DFT results

Sc5Ge4 (C2/m) | DFT (r2SCAN) | mean Bader basin volume (Sc) 12.8 Å³ | mean Bader basin volume (Ge) 28.3 Å³
NaUF6 (Fm-3m) | r2SCAN+U | mean Bader basin volume (Na) 8.2 Å³ | mean Bader basin volume (U) 15.7 Å³ | mean Bader basin volume (F) 18.0 Å³
Sr2Ir (Fm-3m) | DFT (r2SCAN) | mean Bader basin volume (Sr) 22.4 Å³ | mean Bader basin volume (Ir) 48.9 Å³
HfTi4Ni (P4/mmm) | DFT (r2SCAN) | mean Bader basin volume (Hf) 23.4 Å³ | mean Bader basin volume (Ti) 14.4 Å³ | mean Bader basin volume (Ni) 17.9 Å³
Y6RhSn2 (P-62m) | DFT (r2SCAN) | mean Bader basin volume (Y) 20.0 Å³ | mean Bader basin volume (Rh) 41.2 Å³ | mean Bader basin volume (Sn) 44.1 Å³
HgCrIrO6 (C2) | DFT (r2SCAN) | mean Bader basin volume (Hg) 17.9 Å³ | mean Bader basin volume (Cr) 6.8 Å³ | mean Bader basin volume (Ir) 10.9 Å³ | mean Bader basin volume (O) 12.2 Å³
K5NaF6 (C2/m) | DFT (r2SCAN) | mean Bader basin volume (K) 19.1 Å³ | mean Bader basin volume (Na) 9.1 Å³ | mean Bader basin volume (F) 17.9 Å³
KLi2AcAs2 (P-3m1) | r2SCAN+rVV10 | mean Bader basin volume (K) 22.8 Å³ | mean Bader basin volume (Li) 4.2 Å³ | mean Bader basin volume (Ac) 26.8 Å³ | mean Bader basin volume (As) 47.4 Å³
Sc4NiSi8 (Pmm2) | DFT (r2SCAN) | mean Bader basin volume (Sc) 10.7 Å³ | mean Bader basin volume (Ni) 14.9 Å³ | mean Bader basin volume (Si) 19.2 Å³
Sc4AsO2 (Cccm) | DFT (r2SCAN) | mean Bader basin volume (Sc) 14.9 Å³ | mean Bader basin volume (As) 35.8 Å³ | mean Bader basin volume (O) 13.8 Å³
NpHICl (R3m) | r2SCAN+rVV10 | mean Bader basin volume (Np) 20.2 Å³ | mean Bader basin volume (H) 7.6 Å³ | mean Bader basin volume (I) 40.8 Å³ | mean Bader basin volume (Cl) 29.8 Å³
La2Cu3Ga (Fmmm) | DFT (r2SCAN) | mean Bader basin volume (La) 23.2 Å³ | mean Bader basin volume (Cu) 20.1 Å³ | mean Bader basin volume (Ga) 23.1 Å³
ZrFe4In (F-43m) | DFT (r2SCAN) | mean Bader basin volume (Zr) 14.3 Å³ | mean Bader basin volume (Fe) 14.0 Å³ | mean Bader basin volume (In) 18.5 Å³
Ba2LaGaSe5 (P-1) | r2SCAN+rVV10 | mean Bader basin volume (Ba) 27.5 Å³ | mean Bader basin volume (La) 22.1 Å³ | mean Bader basin volume (Ga) 13.8 Å³ | mean Bader basin volume (Se) 36.6 Å³
HfCoZn (Cmcm) | DFT (r2SCAN) | mean Bader basin volume (Hf) 14.2 Å³ | mean Bader basin volume (Co) 16.5 Å³ | mean Bader basin volume (Zn) 13.8 Å³
ZnMnO3 (Pnma) | r2SCAN+U | mean Bader basin volume (Zn) 10.5 Å³ | mean Bader basin volume (Mn) 6.8 Å³ | mean Bader basin volume (O) 12.8 Å³
zirconium disilicide (ZrSi2) (Fddd) | DFT (r2SCAN) | mean Bader basin volume (Zr) 13.8 Å³ | mean Bader basin volume (Si) 18.0 Å³
RbPTeO5 (P-1) | DFT (r2SCAN) | mean Bader basin volume (Rb) 26.4 Å³ | mean Bader basin volume (P) 2.9 Å³ | mean Bader basin volume (Te) 18.7 Å³ | mean Bader basin volume (O) 16.3 Å³
zinc aluminum telluride (ZnAl2Te4) (Fd-3m) | r2SCAN+rVV10 | mean Bader basin volume (Zn) 17.4 Å³ | mean Bader basin volume (Al) 7.3 Å³ | mean Bader basin volume (Te) 39.5 Å³
Li2Ga (Cmcm) | DFT (r2SCAN) | mean Bader basin volume (Li) 3.8 Å³ | mean Bader basin volume (Ga) 38.1 Å³
Ti10FeSb5 (I422) | DFT (r2SCAN) | mean Bader basin volume (Ti) 12.7 Å³ | mean Bader basin volume (Fe) 19.0 Å³ | mean Bader basin volume (Sb) 28.1 Å³
FeRu6Al5 (Immm) | DFT (r2SCAN) | mean Bader basin volume (Fe) 10.0 Å³ | mean Bader basin volume (Ru) 20.6 Å³ | mean Bader basin volume (Al) 4.9 Å³
Pd7SnSb2 (I4/mmm) | DFT (r2SCAN) | mean Bader basin volume (Pd) 17.9 Å³ | mean Bader basin volume (Sn) 15.8 Å³ | mean Bader basin volume (Sb) 19.3 Å³
Mg4ScNb3N8 (R-3m) | DFT (r2SCAN) | mean Bader basin volume (Mg) 4.7 Å³ | mean Bader basin volume (Sc) 8.2 Å³ | mean Bader basin volume (Nb) 10.1 Å³ | mean Bader basin volume (N) 13.9 Å³